First-principles data

Within DFT-r2SCAN, a Zn atom (bonded to 4 O; 3.10 Å from the defect) at interstitial H (charge +1; as a hydroxyl; nearest metals In at 2.6 Å, In at 2.6 Å, In at 2.8 Å, Zn at 2.9 Å and Zn at 3.1 Å) in non-crystalline In-Zn oxide of metal composition In:Zn = 1:1 (remark: such values missed their lab check; a learned potential made the glass) is found to have a ⁶⁷Zn NMR quadrupolar coupling parameter C_Q of -28.1 MHz and a quadrupole asymmetry parameter η of 0.56.
Within DFT-r2SCAN, a Zn atom (bonded to 5 O; 3.60 Å from the defect) at an O vacancy with one H 3.9 Å away (charge -1; as H on metal; the missing O was bonded to 2 Ga and 1 Zn; the metals nearest to the vacant site are Zn at 1.2 Å, Ga at 1.8 Å, Ga at 2.2 Å, Zn at 3.1 Å and Zn at 3.6 Å) in amorphous In-Ga-Zn oxide (In:Ga:Zn = 1:3:2) (remark: such values missed their lab check; a learned potential made the glass; metals trap two of the electrons, and in HSE06 such forms are almost never as stable as charge +1; includes a lasting rearrangement of the glass; the sign means little, as η is near 1) is found to have a ⁶⁷Zn NMR quadrupolar coupling parameter C_Q of -13.7 MHz and a quadrupole asymmetry parameter η of 0.98.
Within LAK on r2SCAN geometries, a Zn atom (bonded to 4 O; 2.46 Å from the defect) at interstitial H (charge -1; as a hydroxyl; nearest metals Ga at 2.3 Å, Zn at 2.5 Å, Ga at 2.5 Å, Ga at 2.8 Å and Zn at 3.0 Å) in amorphous 1:1:2 indium-gallium-zinc oxide (remark: such values missed their lab check; a learned potential made the glass; metals trap two of the electrons, and in HSE06 such forms are almost never as stable as charge +1; includes a lasting rearrangement of the glass) is found to have a ⁶⁷Zn NMR quadrupolar coupling parameter C_Q of 9.3 MHz.
A Zn atom (bonded to 4 O at 1.92 to 2.07 Å) in a-InGaZnO4 (cooling rate 3 K/ps) (defect-free quenched configuration #6) was studied in HSE06 on r2SCAN geometries (remark: such values missed their lab check; a learned potential made the glass), where its ⁶⁷Zn NMR quadrupolar coupling parameter C_Q equals 22.1 MHz.
Within DFT-r2SCAN, a Zn atom (bonded to 4 O; 2.86 Å from the defect) at interstitial H (charge +1; as a hydroxyl; nearest metals Zn at 2.3 Å, Ga at 2.6 Å, Ga at 2.7 Å, In at 2.9 Å and Zn at 2.9 Å) in amorphous 1:1:4 indium-gallium-zinc oxide (remark: such values missed their lab check; a learned potential made the glass) is found to have a ⁶⁷Zn NMR quadrupolar coupling parameter C_Q of -16.5 MHz and a quadrupole asymmetry parameter η of 0.74.
A Zn atom (bonded to 4 O; 2.17 Å from the defect) at an O vacancy (charge +2; the missing O was bonded to 1 Ga and 2 Zn; nearest metals Zn at 2.0 Å, Ga at 2.0 Å, Zn at 2.2 Å, Ga at 3.2 Å and Zn at 3.2 Å) in amorphous Ga-Zn oxide (Ga:Zn = 1:2) was studied in LAK on r2SCAN geometries (remark: such values missed their lab check; a learned potential made the glass; includes a lasting rearrangement of the glass), where its ⁶⁷Zn NMR quadrupolar coupling parameter C_Q equals 19.7 MHz.
A Zn atom (with a share of the trapped electrons; neighbours O at 1.93, 2.06 and 2.09 Å; nearest metal Ga at 2.47 Å; 1.67 Å from the defect) at an O vacancy holding one H (charge -1; as H on metal; the missing O was bonded to 1 Ga and 3 Zn; nearest metals Zn at 1.7 Å, Ga at 1.8 Å, Zn at 2.1 Å, Zn at 2.1 Å and Ga at 3.4 Å) in amorphous 1:3:6 indium-gallium-zinc oxide was studied in LAK on r2SCAN geometries (remark: such values missed their lab check; a learned potential made the glass; it may ionize in a larger cell; metals trap two of the electrons, and in HSE06 such forms are almost never as stable as charge +1), where its ⁶⁷Zn NMR quadrupolar coupling parameter C_Q equals 15.2 MHz and its quadrupole asymmetry parameter η equals 0.16.
Within HSE06 on r2SCAN geometries, a Zn atom (bonded to 5 O; 3.03 Å from the defect) at an O vacancy (charge +2; the missing O was bonded to 4 Zn; nearest metals Zn at 1.9 Å, Zn at 2.0 Å, Zn at 2.3 Å, Zn at 2.4 Å and Ga at 2.9 Å) in non-crystalline Ga-Zn oxide of metal composition Ga:Zn = 1:5 (remark: such values missed their lab check; a learned potential made the glass) is found to have a ⁶⁷Zn NMR quadrupolar coupling parameter C_Q of -20.6 MHz.
A Zn atom (bonded to 3 O; to 4 O without the defect; 3.62 Å from the defect) at interstitial H (charge -1; as H on metal; nearest metals Zn at 1.8 Å, In at 1.9 Å, Ga at 2.9 Å, Zn at 2.9 Å and In at 3.1 Å) in amorphous 1:4:1 indium-gallium-zinc oxide was studied in HSE06 on r2SCAN geometries (remark: such values missed their lab check; a learned potential made the glass; usually not the lowest form at this charge), where its ⁶⁷Zn NMR quadrupolar coupling parameter C_Q equals -49.1 MHz.
Within DFT-r2SCAN, a Zn atom (bonded to 4 O; 2.72 Å from the defect) at an O vacancy holding one H (charge +1; as H on metal; the missing O was bonded to 3 Zn; nearest metals Zn at 1.7 Å, Zn at 1.8 Å, Zn at 2.7 Å, Zn at 2.9 Å and Zn at 3.2 Å) in non-crystalline In-Zn oxide of metal composition In:Zn = 1:2 (remark: such values missed their lab check; a learned potential made the glass) is found to have a ⁶⁷Zn NMR quadrupolar coupling parameter C_Q of 30.5 MHz and a quadrupole asymmetry parameter η of 0.65.
A Zn atom (neighbours O at 1.90, 2.03, 2.04 and 2.05 Å; nearest metal Zn at 2.79 Å; 3.89 Å from the defect) at interstitial H (charge +1; as a hydroxyl; nearest metals Ga at 2.4 Å, Zn at 2.6 Å, Ga at 3.2 Å, Zn at 3.4 Å and Zn at 3.6 Å) in non-crystalline Ga-Zn oxide of metal composition Ga:Zn = 1:1 was studied in LAK on r2SCAN geometries (remark: such values missed their lab check; a learned potential made the glass; includes a lasting rearrangement of the glass; the sign means little, as η is near 1), where its ⁶⁷Zn NMR quadrupolar coupling parameter C_Q equals -25.0 MHz and its quadrupole asymmetry parameter η equals 0.95.
A Zn atom (bonded to 5 O at 1.92 to 2.39 Å) in amorphous 2:3:1 indium-gallium-zinc oxide (defect-free quenched configuration #4) was studied in DFT-r2SCAN (remark: such values missed their lab check; a learned potential made the glass), where its ⁶⁷Zn NMR quadrupolar coupling parameter C_Q equals 21.3 MHz and its quadrupole asymmetry parameter η equals 0.59.